DFT (r2SCAN) predicts that atacamite-type Cd2(OH)3Cl has a number of electrons in occupied 4d states per Cd atom of 9.9, an occupied Cd 4d band center relative to the valence band maximum of -6.24 eV, a number of electrons in occupied 2p states per O atom of 5.2, an occupied O 2p band center relative to the valence band maximum of -2.92 eV, a number of electrons in occupied 1s states per H atom of 0.3 and an occupied H 1s band center relative to the valence band maximum of -5.59 eV.
DFT (r2SCAN) predicts that Li2HfZrIr2Ge2 (P-4m2, #115) has a number of electrons in occupied 4s states per Ge atom of 1.3, an occupied Ge 4s band center relative to the valence band maximum of -9.21 eV, a number of electrons in occupied 4p states per Ge atom of 3.2 and an occupied Ge 4p band center relative to the valence band maximum of -3.30 eV.
DFT (r2SCAN) predicts that Na3LaBi2S6 (C2/m, #12) has a number of electrons in occupied 5d states per La atom of 1.7, a number of electrons in occupied 4f states per La atom of 0.2, an occupied La 4f band center relative to the valence band maximum of -1.15 eV, a number of electrons in occupied 6s states per Bi atom of 2.0, an occupied Bi 6s band center relative to the valence band maximum of -9.52 eV and a number of electrons in occupied 6p states per Bi atom of 2.1.
DFT (r2SCAN) gives La2Pt4ZnSi3 (P-4m2, #115) a number of electrons in occupied 3d states per Zn atom of 9.9, an occupied Zn 3d band center relative to the Fermi level of -7.62 eV, a number of electrons in occupied 3p states per Si atom of 2.9 and an occupied Si 3p band center relative to the Fermi level of -3.83 eV.
r2SCAN+rVV10 gives Ba4Bi3 (I-43d, #220) a number of electrons in occupied 5p states per Ba atom of 6.0, an occupied Ba 5p band center relative to the Fermi level of -13.35 eV, a number of electrons in occupied 6s states per Bi atom of 1.8, an occupied Bi 6s band center relative to the Fermi level of -9.38 eV, a number of electrons in occupied 6p states per Bi atom of 4.8 and an occupied Bi 6p band center relative to the Fermi level of -0.80 eV.
r2SCAN+rVV10 predicts that C14H15N3OS (P21, #4) has a number of electrons in occupied 2p states per N atom of 3.4, an occupied N 2p band center relative to the valence band maximum of -4.60 eV, a number of electrons in occupied 3p states per S atom of 3.7 and an occupied S 3p band center relative to the valence band maximum of -3.56 eV.
DFT (r2SCAN) gives MgIn5 (C2/m) a number of electrons in occupied 5s states per In atom of 1.3, an occupied In 5s band center relative to the Fermi level of -4.68 eV, a number of electrons in occupied 5p states per In atom of 1.9 and an occupied In 5p band center relative to the Fermi level of -3.51 eV.
r2SCAN+rVV10 gives Rb3Sc2Cl9 (R-3c) a number of electrons in occupied 4p states per Rb atom of 6.0, an occupied Rb 4p band center relative to the valence band maximum of -8.56 eV, a number of electrons in occupied 3d states per Sc atom of 1.5, a number of electrons in occupied 3p states per Cl atom of 5.5 and an occupied Cl 3p band center relative to the valence band maximum of -1.33 eV.
DFT (r2SCAN) predicts that Zr3FeIr2ZnAl2 (Amm2) has a number of electrons in occupied 3d states per Zn atom of 9.9, an occupied Zn 3d band center relative to the Fermi level of -7.19 eV, a number of electrons in occupied 3p states per Al atom of 2.4 and an occupied Al 3p band center relative to the Fermi level of -3.00 eV.
r2SCAN+rVV10 gives C8HN4O2Rb (P21/c, #14) a number of electrons in occupied 2p states per N atom of 3.6, an occupied N 2p band center relative to the valence band maximum of -4.02 eV, a number of electrons in occupied 1s states per H atom of 0.5 and an occupied H 1s band center relative to the valence band maximum of -8.74 eV.
r2SCAN+rVV10 gives K2LaUS4 (P2/m) a number of electrons in occupied 3p states per K atom of 6.0, an occupied K 3p band center relative to the valence band maximum of -15.08 eV, a number of electrons in occupied 5d states per La atom of 1.7, a number of electrons in occupied 4f states per La atom of 0.2, an occupied La 4f band center relative to the valence band maximum of -3.20 eV and a number of electrons in occupied 6d states per U atom of 2.0.
DFT (r2SCAN) gives Rb2BaZn3F12 (R-3m, #166) a number of electrons in occupied 2p states per F atom of 5.7 and an occupied F 2p band center relative to the Fermi level of -2.15 eV.
r2SCAN+rVV10 gives NaBi2USe6 (R3, #146) a number of electrons in occupied 4p states per Se atom of 4.5 and an occupied Se 4p band center relative to the valence band maximum of -1.85 eV.
DFT (r2SCAN) gives Y2CO (R-3m, #166) a number of electrons in occupied 4d states per Y atom of 1.7, an occupied Y 4d band center relative to the Fermi level of -2.57 eV, a number of electrons in occupied 2p states per C atom of 3.4, an occupied C 2p band center relative to the Fermi level of -1.05 eV, a number of electrons in occupied 2p states per O atom of 5.0 and an occupied O 2p band center relative to the Fermi level of -4.47 eV.
r2SCAN+U predicts that CoAs2Te2O10 (P-1, #2) has a number of electrons in occupied 3d states per Co atom of 7.2, an occupied Co 3d band center relative to the valence band maximum of -2.21 eV, a number of electrons in occupied 4s states per As atom of 0.7, an occupied As 4s band center relative to the valence band maximum of -10.21 eV, a number of electrons in occupied 4p states per As atom of 1.2 and an occupied As 4p band center relative to the valence band maximum of -6.13 eV.
r2SCAN+rVV10 gives C14H23NO2 (P-1) a number of electrons in occupied 2p states per C atom of 2.9, an occupied C 2p band center relative to the valence band maximum of -4.42 eV, a number of electrons in occupied 1s states per H atom of 0.7, an occupied H 1s band center relative to the valence band maximum of -4.64 eV, a number of electrons in occupied 2p states per O atom of 4.7 and an occupied O 2p band center relative to the valence band maximum of -2.83 eV.
DFT (r2SCAN) gives Sc2Zn3Ga (Fmmm) a number of electrons in occupied 4p states per Ga atom of 3.3 and an occupied Ga 4p band center relative to the Fermi level of -2.57 eV.
DFT (r2SCAN) gives Ca3Al2TiO8 (P21, #4) a number of electrons in occupied 3p states per Al atom of 0.7, an occupied Al 3p band center relative to the valence band maximum of -3.72 eV, a number of electrons in occupied 3d states per Ti atom of 2.0, an occupied Ti 3d band center relative to the valence band maximum of -3.26 eV, a number of electrons in occupied 2p states per O atom of 5.2 and an occupied O 2p band center relative to the valence band maximum of -2.33 eV.
r2SCAN+rVV10 gives Ba6Sb3IBr2 (C2/m) a number of electrons in occupied 5p states per I atom of 5.7, an occupied I 5p band center relative to the valence band maximum of -3.86 eV, a number of electrons in occupied 4p states per Br atom of 5.8 and an occupied Br 4p band center relative to the valence band maximum of -4.24 eV.
DFT (r2SCAN) predicts that LaRhAl5 (P4/mmm) has a number of electrons in occupied 3p states per Al atom of 1.9 and an occupied Al 3p band center relative to the Fermi level of -3.16 eV.
DFT (r2SCAN) gives Y6GaSe2S3 (C2/m) a number of electrons in occupied 4d states per Y atom of 2.1, a number of electrons in occupied 4s states per Ga atom of 1.2, an occupied Ga 4s band center relative to the Fermi level of -6.32 eV, a number of electrons in occupied 4p states per Ga atom of 2.6, an occupied Ga 4p band center relative to the Fermi level of -1.40 eV and a number of electrons in occupied 4p states per Se atom of 4.6.
r2SCAN+rVV10 gives Cs2CaZn2S4 (C2/m, #12) a number of electrons in occupied 5p states per Cs atom of 6.0, an occupied Cs 5p band center relative to the valence band maximum of -8.03 eV, a number of electrons in occupied 3d states per Zn atom of 10, an occupied Zn 3d band center relative to the valence band maximum of -6.14 eV, a number of electrons in occupied 3p states per S atom of 5.3 and an occupied S 3p band center relative to the valence band maximum of -1.69 eV.
DFT (r2SCAN) predicts that Ca3Ni2Ge7 (Cmmm, #65) has a number of electrons in occupied 3d states per Ni atom of 8.9, an occupied Ni 3d band center relative to the Fermi level of -2.35 eV, a number of electrons in occupied 4s states per Ge atom of 1.6, an occupied Ge 4s band center relative to the Fermi level of -8.45 eV, a number of electrons in occupied 4p states per Ge atom of 3.0 and an occupied Ge 4p band center relative to the Fermi level of -3.08 eV.
DFT (r2SCAN) predicts that potassium hexahydroxyplumbate (R-3, #148) has a number of electrons in occupied 3p states per K atom of 6.0, an occupied K 3p band center relative to the valence band maximum of -11.06 eV, a number of electrons in occupied 6s states per Pb atom of 0.9, an occupied Pb 6s band center relative to the valence band maximum of -6.85 eV, a number of electrons in occupied 6p states per Pb atom of 1.0 and an occupied Pb 6p band center relative to the valence band maximum of -3.28 eV.